First-principles data

PBEsol ΔSCF on r2SCAN geometries predicts that a Si atom (bonded to 3 O at 1.65 to 1.71 Å and 1 C at 1.84 Å; bonded to the added C; 3.0 Å into the amorphous SiO2 from the electrode's outer plane) at C on O's site (1.4 Å outside the electrode's outer plane) in a stack of amorphous SiO₂ capacitor with Mo(110) electrodes and 1.8 excess O atoms per nm² (remark: atoms' shifts narrowly missed their lab check; one small model of the interface; the stack has a lower, rebuilt form; the oxide's binding energies are probably too high) has a Si 2p core-electron binding energy (CEBE) from the Fermi level, with one-line calibration to experiment of 101.86 eV.
r2SCAN ΔSCF predicts that an added Si atom (bonded to 3 N at 1.78 to 1.86 Å and 2 O at 1.83 to 1.86 Å; in the electrode's outer plane that the polarization points towards) at Si on Ti's site (in the electrode's outer plane that the polarization points towards) in a stack of TiN(111)/o-Hf₀.₅Zr₀.₅O₂/TiN(111) heterostructure with extra O at an areal density of 5.6 nm⁻² (remark: atoms' shifts narrowly missed their lab check; one small model of the interface; the oxide has a head-to-head domain wall; the oxide's binding energies are probably too high) has a Si 2p core-electron binding energy (CEBE) from the Fermi level, with one-line calibration to experiment of 102.38 eV.
r2SCAN ΔSCF gives an added Si atom (bonded to 5 O at 1.71 to 1.84 Å; 2.2 Å into the amorphous Al2O3 from the electrode's outer plane) at Si on Al's site (2.2 Å into the amorphous Al2O3 from the electrode's outer plane) in a stack of amorphous Al2O3 between TiN(001) electrodes with 5.2 more O per nm² (remark: atoms' shifts narrowly missed their lab check; one small model of the interface; the stack has a lower, rebuilt form; the oxide's binding energies are probably too high) a Si 2p core-electron binding energy (CEBE) from the Fermi level, with one-line calibration to experiment of 102.86 eV.
HSE06 ΔSCF predicts that the mean line of the regular Si atoms inside the amorphous SiO2 in a stack of amorphous SiO2 on rutile SnO2(101) (remark: one small model of the interface) has a core-level Si 2p binding energy (from the valence band maximum of rutile SnO2, calibrated to one measured line) of 99.75 eV.